First-principles data

Compound  Case  Theory  Remark  Result
a 6-atom Rh cluster on bare β-Si3N4(0001)  lowest form found, unreacted with the surface  DFT (PBEsol)  the same calculation in r2SCAN+rVV10 missed its lab check; a larger cell may hold a lower, longer shape; rests on an intact structure that is metastable against reacting with the surface; the surface is metastable, as it has a lower form  binding energy per atom against isolated adatoms (positive if bound) 0.04 eV; energy to detach one atom as an isolated adatom -0.12 eV; energy per atom relative to the bulk metal 0.76 eV; binding energy per atom against free atoms (positive if bound) 5.92 eV; energy to split into adsorbed clusters of 4 and 2 atoms -0.14 eV; energy to split into adsorbed clusters of 3 and 3 atoms -0.61 eV
Ta_3/TiN(100) (clean surface)  minimum-energy configuration found, non-reacted with the surface  RPBE  the same calculation in r2SCAN+rVV10 missed its lab check  binding energy per atom against isolated adatoms (positive if bound) 1.58 eV; energy to detach one atom as an isolated adatom 2.21 eV; energy per atom relative to the bulk metal 2.47 eV; binding energy per atom against free atoms (positive if bound) 5.01 eV
In_2/α-cristobalite SiO2(101) with 4.9 single Si–OH groups per nm²  minimum-energy configuration found, non-reacted with the surface  HSE06+D3(BJ)//r²SCAN+rVV10  the same calculation in r2SCAN+rVV10 missed its lab check  binding energy per atom against isolated adatoms (positive if bound) 0.38 eV; energy to detach one atom as an isolated adatom 0.76 eV; binding energy per atom against free atoms (positive if bound) 1.14 eV
Mo2 cluster on Ru(0001)  minimum-energy configuration found, non-reacted with the surface  DFT (PBEsol)  the same calculation in r2SCAN+rVV10 missed its lab check  binding energy per atom against isolated adatoms (positive if bound) -0.08 eV; energy to detach one atom as an isolated adatom -0.16 eV; energy per atom relative to the bulk metal 1.09 eV; binding energy per atom against free atoms (positive if bound) 6.03 eV
Ir6 cluster on Rh(111)  minimum-energy configuration found, non-reacted with the surface  r²SCAN+rVV10  this method missed its lab check; a larger cell may hold a lower, longer shape; the program warned about an electronic state; the slab's magnetism may be an artefact  binding energy per atom against isolated adatoms (positive if bound) 1.21 eV; energy to detach one atom as an isolated adatom 1.97 eV; energy per atom relative to the bulk metal 1.21 eV; binding energy per atom against free atoms (positive if bound) 6.36 eV; energy to split into adsorbed clusters of 4 and 2 atoms 2.66 eV; energy to split into adsorbed clusters of 3 and 3 atoms 2.83 eV
In_4/GaN(10-10) (clean surface)  minimum-energy configuration found, non-reacted with the surface  HSE06+D3(BJ)//r²SCAN+rVV10  the same calculation in r2SCAN+rVV10 missed its lab check; the program warned about an electronic state  binding energy per atom against isolated adatoms (positive if bound) 0.37 eV
Mg ad-cluster of 4 atoms on Si(111) with full H termination, one H to each top Si atom  minimum-energy configuration found, non-reacted with the surface  rev-vdW-DF2  the same calculation in r2SCAN+rVV10 missed its lab check; a larger cell may hold a lower, longer shape; rests on an intact structure that is metastable against reacting with the surface  binding energy per atom against isolated adatoms (positive if bound) 0.22 eV; energy to detach one atom as an isolated adatom 0.41 eV; energy per atom relative to the bulk metal 1.01 eV; binding energy per atom against free atoms (positive if bound) 0.37 eV; energy to split into adsorbed clusters of 2 and 2 atoms 0.68 eV
a 3-atom Rh cluster on bare NiSi(010), in the setting Pnma, whose b is the shortest axis  lowest form found, including any reaction with the surface  RPBE  the same calculation in r2SCAN+rVV10 missed its lab check; may include a change of the surface itself; it reacts with the surface, and a lower structure may well be missing; the thin slab distorts; the surface is metastable, as it has a lower form  binding energy per atom against isolated adatoms (positive if bound) 0.02 eV; energy per atom relative to the bulk metal -1.06 eV; binding energy per atom against free atoms (positive if bound) 6.05 eV
Mo(110)-supported Mo6 cluster  minimum-energy configuration found, non-reacted with the surface  DFT (PBEsol)  the same calculation in r2SCAN+rVV10 missed its lab check  binding energy per atom against isolated adatoms (positive if bound) 0.55 eV; energy to detach one atom as an isolated adatom 1.01 eV; energy per atom relative to the bulk metal 0.65 eV; binding energy per atom against free atoms (positive if bound) 6.47 eV; energy to split into adsorbed clusters of 4 and 2 atoms 0.96 eV; energy to split into adsorbed clusters of 3 and 3 atoms 1.39 eV
5-atom aluminum cluster supported on monolayer PtSe2 in the 1T phase  minimum-energy configuration found, non-reacted with the surface  DFT (PBEsol)  the same calculation in r2SCAN+rVV10 missed its lab check; rests on an intact structure that is metastable against reacting with the surface  binding energy per atom against isolated adatoms (positive if bound) 0.40 eV; energy to detach one atom as an isolated adatom 0.39 eV; energy per atom relative to the bulk metal 1.16 eV; binding energy per atom against free atoms (positive if bound) 2.65 eV; energy to split into adsorbed clusters of 3 and 2 atoms 1.10 eV
Al2 cluster on W(110)  minimum-energy configuration found, non-reacted with the surface  DFT (PBEsol)  the same calculation in r2SCAN+rVV10 missed its lab check  binding energy per atom against isolated adatoms (positive if bound) 0.19 eV; energy to detach one atom as an isolated adatom 0.37 eV; energy per atom relative to the bulk metal -0.61 eV; binding energy per atom against free atoms (positive if bound) 4.42 eV
Cu_2/h-BN monolayer  minimum-energy configuration found, non-reacted with the surface  DFT (PBEsol)  the same calculation in r2SCAN+rVV10 missed its lab check  binding energy per atom against isolated adatoms (positive if bound) 1.21 eV; energy to detach one atom as an isolated adatom 2.42 eV; energy per atom relative to the bulk metal 2.39 eV; binding energy per atom against free atoms (positive if bound) 1.69 eV
4-atom Pd cluster on hydroxylated α-Al2O3(0001), with 15.3 bridging OH per nm²  minimum-energy configuration found, non-reacted with the surface  DFT (PBEsol)  the same calculation in r2SCAN+rVV10 missed its lab check; may include a change of the surface itself; a much lower form may have been missed; a cluster changed between flat and heaped in this method; the flat form may be barely stable, or a saddle  binding energy per atom against isolated adatoms (positive if bound) 1.08 eV; energy to detach one atom as an isolated adatom 2.23 eV; energy per atom relative to the bulk metal 2.03 eV; binding energy per atom against free atoms (positive if bound) 2.41 eV; energy to split into adsorbed clusters of 2 and 2 atoms 3.75 eV
a 3-atom Ir cluster on bare hexagonal La2O3(0001)  lowest form found, including any reaction with the surface  r²SCAN+rVV10  this method missed its lab check; may include a change of the surface itself; it reacts with the surface, and a lower structure may well be missing  binding energy per atom against isolated adatoms (positive if bound) 1.54 eV; energy per atom relative to the bulk metal 2.96 eV; binding energy per atom against free atoms (positive if bound) 4.62 eV
a 3-atom Ag cluster on bare wurtzite ZnO(10-10)  lowest form found, unreacted with the surface  r²SCAN+rVV10  this method missed its lab check  binding energy per atom against isolated adatoms (positive if bound) 0.73 eV; energy to detach one atom as an isolated adatom 0.63 eV; energy per atom relative to the bulk metal 1.09 eV; binding energy per atom against free atoms (positive if bound) 2.09 eV
a 5-atom Pt cluster on monolayer MoS2  lowest form found, unreacted with the surface  rev-vdW-DF2  the same calculation in r2SCAN+rVV10 missed its lab check  binding energy per atom against isolated adatoms (positive if bound) 0.92 eV; energy to detach one atom as an isolated adatom 1.17 eV; energy per atom relative to the bulk metal 1.90 eV; energy to split into adsorbed clusters of 3 and 2 atoms 2.70 eV
Pt3 cluster on Ir(111)  minimum-energy configuration found, non-reacted with the surface  RPBE  the same calculation in r2SCAN+rVV10 missed its lab check  binding energy per atom against isolated adatoms (positive if bound) 0.24 eV; energy to detach one atom as an isolated adatom 0.53 eV; energy per atom relative to the bulk metal 0.36 eV; binding energy per atom against free atoms (positive if bound) 4.47 eV
a 4-atom Ru cluster on Co(0001)  lowest form found, unreacted with the surface  RPBE  the same calculation in r2SCAN+rVV10 missed its lab check; its magnetic state differs between methods  binding energy per atom against isolated adatoms (positive if bound) 0.56 eV; energy to detach one atom as an isolated adatom 1.20 eV; energy per atom relative to the bulk metal 1.23 eV; binding energy per atom against free atoms (positive if bound) 4.75 eV; energy to split into adsorbed clusters of 2 and 2 atoms 1.60 eV
Co4 cluster on Cu(111)  minimum-energy configuration found, non-reacted with the surface  r²SCAN+rVV10  this method missed its lab check  binding energy per atom against isolated adatoms (positive if bound) 0.47 eV; energy to detach one atom as an isolated adatom 0.77 eV; binding energy per atom against free atoms (positive if bound) 3.61 eV; energy to split into adsorbed clusters of 2 and 2 atoms 1.11 eV
a 3-atom Mn cluster on graphene  lowest form found, unreacted with the surface  DFT (PBEsol)  the same calculation in r2SCAN+rVV10 missed its lab check; a cluster changed between flat and heaped in this method; its magnetic state differs between methods; the flat form isn't level  binding energy per atom against isolated adatoms (positive if bound) 1.22 eV; energy to detach one atom as an isolated adatom 2.31 eV; binding energy per atom against free atoms (positive if bound) 1.70 eV
Rh_2 cluster supported on bare rutile TiO2(110)  minimum-energy configuration found, non-reacted with the surface  r²SCAN+rVV10  this method missed its lab check; depends on the slab's thickness  binding energy per atom against isolated adatoms (positive if bound) 0.63 eV; energy to detach one atom as an isolated adatom 1.27 eV; energy per atom relative to the bulk metal 2.51 eV; binding energy per atom against free atoms (positive if bound) 3.28 eV
Ir_5/TaC(100) (clean surface)  minimum-energy configuration found, non-reacted with the surface  DFT (PBEsol)  the same calculation in r2SCAN+rVV10 missed its lab check; a larger cell may hold a lower, longer shape  binding energy per atom against isolated adatoms (positive if bound) 0.84 eV; energy to detach one atom as an isolated adatom 1.09 eV; energy per atom relative to the bulk metal 1.07 eV; binding energy per atom against free atoms (positive if bound) 7.30 eV; energy to split into adsorbed clusters of 3 and 2 atoms 0.87 eV
2-atom Bi cluster on bare Ta-terminated θ-TaN(0001)  minimum-energy configuration found, non-reacted with the surface  DFT (PBEsol)  the same calculation in r2SCAN+rVV10 missed its lab check  binding energy per atom against isolated adatoms (positive if bound) -0.18 eV; energy to detach one atom as an isolated adatom -0.35 eV; binding energy per atom against free atoms (positive if bound) 4.78 eV
2-atom W cluster on bare WC(0001), ending in W  minimum-energy configuration found, non-reacted with the surface  RPBE  the same calculation in r2SCAN+rVV10 missed its lab check  binding energy per atom against isolated adatoms (positive if bound) 0.20 eV; energy to detach one atom as an isolated adatom 0.39 eV; energy per atom relative to the bulk metal 1.80 eV; binding energy per atom against free atoms (positive if bound) 5.85 eV
supported Fe_2 cluster on a single layer of WSe2  minimum-energy configuration found, non-reacted with the surface  DFT (PBEsol)  the same calculation in r2SCAN+rVV10 missed its lab check; rests on an intact structure that is metastable against reacting with the surface; the flat form isn't level  binding energy per atom against isolated adatoms (positive if bound) 0.26 eV; energy to detach one atom as an isolated adatom 0.52 eV; energy per atom relative to the bulk metal 3.27 eV; binding energy per atom against free atoms (positive if bound) 2.39 eV
a 6-atom Al cluster on bare β-Mo2N(001)  lowest form found, unreacted with the surface  DFT (PBEsol)  the same calculation in r2SCAN+rVV10 missed its lab check  binding energy per atom against isolated adatoms (positive if bound) 0.18 eV; energy to detach one atom as an isolated adatom 0.09 eV; energy per atom relative to the bulk metal -0.53 eV; binding energy per atom against free atoms (positive if bound) 4.34 eV; energy to split into adsorbed clusters of 4 and 2 atoms 0.40 eV; energy to split into adsorbed clusters of 3 and 3 atoms 0.20 eV
adsorbed iron cluster of 2 atoms on clean monoclinic HfO2(-111)  minimum-energy configuration found, non-reacted with the surface  r²SCAN+rVV10  this method missed its lab check; rests on an intact structure that is metastable against reacting with the surface  binding energy per atom against isolated adatoms (positive if bound) 0.52 eV; energy to detach one atom as an isolated adatom 1.04 eV
Ti_4/MgO(100) (clean surface)  minimum-energy configuration found, non-reacted with the surface  r²SCAN+rVV10  this method missed its lab check  binding energy per atom against isolated adatoms (positive if bound) 1.30 eV; energy to detach one atom as an isolated adatom 2.34 eV; energy per atom relative to the bulk metal 2.05 eV; binding energy per atom against free atoms (positive if bound) 2.83 eV; energy to split into adsorbed clusters of 2 and 2 atoms 2.69 eV
supported Mo_4 cluster on a single layer of MoTe2  minimum-energy configuration found, non-reacted with the surface  r²SCAN+rVV10  this method missed its lab check; an atom lies within the surface; includes the cost of raising sunken adatoms to the surface  binding energy per atom against isolated adatoms (positive if bound) -0.51 eV; energy to detach one atom as an isolated adatom 0.53 eV
W_2 cluster on the clean α-MoO3(010) surface  minimum-energy configuration found, non-reacted with the surface  HSE06+D3(BJ)//r²SCAN+rVV10  the same calculation in r2SCAN+rVV10 missed its lab check; an atom lies within the surface; a much lower form may have been missed; rests on an intact structure that is metastable against reacting with the surface; the program warned about an electronic state  binding energy per atom against isolated adatoms (positive if bound) -0.81 eV; energy to detach one atom as an isolated adatom -1.62 eV
W_5/TiC(100) (clean surface)  minimum-energy configuration found, non-reacted with the surface  DFT (PBEsol)  the same calculation in r2SCAN+rVV10 missed its lab check  binding energy per atom against isolated adatoms (positive if bound) 1.26 eV; energy to detach one atom as an isolated adatom 1.29 eV; energy per atom relative to the bulk metal 1.97 eV; binding energy per atom against free atoms (positive if bound) 7.17 eV
Pt(111)-supported Pt3 cluster  minimum-energy configuration found, non-reacted with the surface  DFT (PBEsol)  the same calculation in r2SCAN+rVV10 missed its lab check  binding energy per atom against isolated adatoms (positive if bound) 0.42 eV; energy to detach one atom as an isolated adatom 0.83 eV; energy per atom relative to the bulk metal 1.00 eV